Calculated properties

At the GGA-PBEsol level, SrRh2As2 in P3_221, no. 154 (lattice fixed to that of SrRh2P2) shows a computed Eg of 0.0 eV.